Within PBE, H2TaNbS6 [R3] (remark: doubtful: it includes the strain energy of another functional's geometry) is found to have an enthalpy of formation of -0.4 eV atom⁻¹. Within MACE-MPA-0+D3(BJ) (machine-learned potential), LaAlTe3 [P3m1] is found to have an enthalpy of formation of -0.8 eV atom⁻¹. GeBi2Se2Te2 [I-4m2] was studied in PBE, where its enthalpy of formation equals -0.1 eV atom⁻¹. Within PBE, Ba3BPO3 [P6_3/mmc] is found to have an enthalpy of formation of -2.2 eV atom⁻¹. Within r2SCAN, CdMnSe2 [Pm] is found to have an enthalpy of formation of -0.8 eV atom⁻¹. LaYSc2O6 [P3m1] was studied in PBE, where its enthalpy of formation equals -3.4 eV atom⁻¹. Within r2SCAN, S3O4 [Pmmm] (remark: doubtful: it includes the strain energy of another functional's geometry) is found to have an enthalpy of formation of 0.1 eV atom⁻¹. Sn2SeTe [R-3m] was studied in LDA, where its enthalpy of formation equals -0.3 eV atom⁻¹. In4AlAs2Sb3 [R3m] was studied in LDA (remark: doubtful: it includes the strain energy of another functional's geometry), where its enthalpy of formation equals -0.1 eV atom⁻¹. Within PBE+D3(BJ), SrGa4 [I4/mmm] (remark: doubtful: it includes the strain energy of another functional's geometry) is found to have an enthalpy of formation of -0.4 eV atom⁻¹. GeSb2Te4 [I-4m2] was studied in PET-OMAD-S (machine-learned potential) (remark: doubtful: it includes the strain energy of another functional's geometry), where its enthalpy of formation equals 0.0 eV atom⁻¹. As measured, GeSb2Te4 (layered tetradymite-like, R-3m) has a formation enthalpy of -79.14 kJ/mol (298 K, silver-saturated, extrapolated from 455-505 K, EMF of galvanic cells). Within RPBE, scheelite-type YVO4 [I4_1/a] (remark: doubtful: it includes the strain energy of another functional's geometry) is found to have an enthalpy of formation of -2.8 eV atom⁻¹. Within r2SCAN+rVV10, HfWSi4 [Cmmm] (remark: doubtful: it includes the strain energy of another functional's geometry) is found to have an enthalpy of formation of -0.3 eV atom⁻¹. Within SCAN, GaAlN2 [P3m1] (remark: doubtful: it includes the strain energy of another functional's geometry) is found to have an enthalpy of formation of -1.1 eV atom⁻¹. Within PET-OMAD-S (machine-learned potential), In3SbSeTe5 [Cm] is found to have an enthalpy of formation of -0.2 eV atom⁻¹. Rb3Co2NiF9 [R-3m] was studied in PBE+U, where its enthalpy of formation equals -2.6 eV atom⁻¹. Zn3Ge3P4I4 [Imm2] was studied in PBEsol (remark: doubtful: it includes the strain energy of another functional's geometry), where its enthalpy of formation equals 0.0 eV atom⁻¹. Within r2SCAN, a sheet of ReSSe (remark: doubtful: it includes the strain energy of another functional's geometry) is found to have an enthalpy of formation of -0.3 eV atom⁻¹. MgZnO2 [P-4m2] was studied in PBEsol, where its enthalpy of formation equals -2.1 eV atom⁻¹. Sb3Ga2P3As2 [R3m] was studied in PBEsol, where its enthalpy of formation equals 0.1 eV atom⁻¹. Within PBE+U, YCrSeO6 [P-31c] is found to have an enthalpy of formation of -2.3 eV atom⁻¹. Within PBE, Mn2Ni4HgGe [R-3m] is found to have an enthalpy of formation of -0.1 eV atom⁻¹. Within PET-OMAD-S (machine-learned potential), ZrCd2 [I4/mmm] is found to have an enthalpy of formation of -0.2 eV atom⁻¹. Within SevenNet-l3i5 (machine-learned potential), Sr2NbTiO6 [P4/mmm] is found to have an enthalpy of formation of -3.0 eV atom⁻¹.